{"formula": "MgZn2WO6", "sg": "R3, no. 146", "xc": "PBEsol", "hole conductivity effective mass (directional harmonic mean) [m_0]": 1.887, "polycrystalline shear modulus in the Voigt-Reuss-Hill approximation [GPa]": 72.86, "E_VRH [GPa]": 188.4, "single-crystal elastic constant C11 [GPa]": 268.6, "single-crystal elastic constant C12 [GPa]": 116.5}
{"formula": "Pt2Ni2GeSi", "sg": "P4mm, no. 99", "xc": "r2SCAN", "computed VBM–CBM gap [eV]": 0.0}
{"formula": "Ru2GeO", "sg": "R3m, no. 160", "xc": "WC", "DOS near EF (about ±0.2 eV) [states/eV per atom]": 0.776, "avg. Fermi velocity vF [10⁵ m/s]": 2.767}
{"formula": "Ba2BeN2", "sg": "I4/mmm", "case": "+0.75% uniaxial strain along [100]", "xc": "PBEsol+D3(BJ)", "remark": "doubtful", "εs": 39}
{"formula": "MgPd4Zn2Ga", "sg": "P4/mmm, no. 123", "xc": "PBEsol", "remark": "without LO-TO splitting", "highest phonon wavenumber at q = 0 (without LO–TO splitting) [1/cm]": 289}
{"formula": "SrMg2Cu", "sg": "R3m", "xc": "r2SCAN", "density [g/cm3]": 3.045, "⟨dNN⟩ [Å]": 2.872, "a-axis lattice constant [Å]": 4.710, "unit-cell edge length c [Å]": 17.01, "average Cu-site bond length (7 nearest neighbors) [Å]": 2.848}
{"formula": "VPd2Pt", "sg": "P4/mmm, no. 123", "xc": "HSE06", "remark": "without LO-TO splitting", "highest phonon wavenumber at q = 0 (without LO–TO splitting) [1/cm]": 215}
{"formula": "SrRuHgH6", "sg": "R3m, no. 160", "xc": "AM05", "enthalpy of formation [eV atom⁻¹]": -0.3}
{"formula": "Hf4RuAl", "sg": "I422, no. 97", "xc": "r2SCAN", "remark": "without LO-TO splitting", "highest phonon wavenumber at q = 0 (without LO–TO splitting) [1/cm]": 350}
{"formula": "hR24-WB3", "xc": "PET-OMAD-S (machine-learned potential)", "polycrystalline shear modulus in the Voigt-Reuss-Hill approximation [GPa]": 200.0, "E_VRH [GPa]": 480.3, "single-crystal elastic constant C11 [GPa]": 564.7, "single-crystal elastic constant C12 [GPa]": 97.38, "single-crystal elastic constant C13 [GPa]": 177.9, "single-crystal elastic constant C33 [GPa]": 387.4}
{"formula": "Pd5In", "sg": "P-62m, no. 189", "xc": "r2SCAN", "electrical resistivity at 300 K [micro-ohm cm]": 9}
{"formula": "SrAg2Ga", "sg": "R-3m, no. 166", "case": "uniaxial [1-100] strain of +1.6%", "xc": "BLYP", "DOS near EF (about ±0.2 eV) [states/eV per atom]": 0.515, "avg. Fermi velocity vF [10⁵ m/s]": 6.545}
{"formula": "Nb4InC2O", "sg": "P-6m2, no. 187", "xc": "SevenNet-l3i5 (machine-learned potential)", "enthalpy of formation [eV atom⁻¹]": -0.7}
{"formula": "Mg2Pb4S3Se3", "sg": "Cm", "xc": "MACE-MPA-0 (machine-learned potential)", "enthalpy of formation [eV atom⁻¹]": -0.8}
{"formula": "CdCoNiPb", "sg": "F-43m, no. 216", "xc": "HSE06", "atomic volume [A^3/atom]": 17}
{"formula": "MgTi5", "sg": "P-6m2", "xc": "r2SCAN-L", "atomic volume [A^3/atom]": 18}